First-principles data

a free-standing (001) film of 6 cation layers cut from antipolar orthorhombic (Pbca) ZrO2, indexed on a 10.1 × 5.3 × 5.1 Å cell, with 2 HF taken up on each face per 53 Å² cell / PBEsol on r2SCAN+rVV10 geometries (remark: not checked against measurements) / surface energy (mean of both faces, relative to the crystal and free HF at 0 K) 0.1 J/m2 / energy relative to the bulk monoclinic (P21/c) phase and free HF at 0 K 79.3 meV per cation / energy of the crystal that it was cut from relative to the bulk monoclinic (P21/c) phase 41.0 meV per cation
unsupported (100) nanosheet comprising 4 cationic layers of orthorhombic Pca21-Hf₀.₅Zr₀.₅O₂, polar axis c, Hf and Zr in alternate planes, with 2 H2O taken up on each face per 26 Å² cell / one-shot HSE06 on r2SCAN+rVV10 orbitals and geometries (remark: the same calculation in r2SCAN+rVV10 missed its lab check) / surface energy (mean of both faces, relative to the crystal and free H2O at 0 K) 0.0 J/m2
Ni (557) [Fm3̄m], unreconstructed, vicinal to (111) / PBEsol (remark: not checked against measurements) / surface energy 2.5 J/m2 [lab value: Ni (Fm-3m): mean surface energy = 1.94 J/m² (at melting point, in vacuum, zero creep)]